Calculated properties

## AsTe2 in P-3m1
PBEsol results
cell parameter a: 4.132 Å
cell length c: 5.480 Å
density: 6.765 g cm⁻³
mean nearest-neighbour distance: 2.907 Å
minimum atomic pair distance r_min: 2.907 Å

## Pd3NiSi4 in Pm, neutral Si-on-Pd antisite (site 3 of 3), 32-atom cell, from the pure elements
AM05 results
remark: doubtful: it includes the strain energy of another functional's geometry
defect formation energy: 2.5 eV

## AgK2S4V(010) in Fddd, 16.1 Å film
HISS results
calculated energy gap: 2.1 eV

## TiAl2 in P63/mmc, (10-10) surface, 4.4 Å film
BEEF-vdW results
remark: doubtful: it includes the strain energy of another functional's geometry
specific surface energy: 1.6 J m-2

## scandium digermanide in Cmcm
PBEsol results
atomic volume: 18 Å^3/atom

## CuF4Pb(100) in C2/m, 11.7 Å film
HSE06 results
electron affinity (EA): 4.3 eV

## Pb5S2SeTe2 in Imm2, (010) surface, 12.4 Å film
LDA results
ionisation energy: 4.7 eV

## GePdZr(001) in Pnma, 11.5 Å film
PET-OMat-S (machine-learned potential) results
specific surface energy: 1.9 J m-2

## AsNdOZn(101) in P4/nmm, 3.6 Å film
PBEsol+SOC results
ionisation energy: 3.9 eV

## CaSiZn(11-20) in P63/mmc, 4.2 Å film
HSE06 results
remark: doubtful: this k-mesh is coarse for a metal
ionisation energy: 3.4 eV

## CoFeRh2Ti8 in I4/mmm
r²SCAN results
density: 6.634 g cm⁻³
mean nearest-neighbour distance: 2.625 Å
cell parameter a: 4.261 Å
cell length c: 19.40 Å
mean bond length at the Co site for 8-fold coordination: 2.586 Å
mean bond length at the Fe site for 8-fold coordination: 2.586 Å

## Ta2Te3 in P21/m
rVV10 results
frequency of the lowest Γ-point optical mode (negative values denote imaginary frequencies): 44.93 cm^-1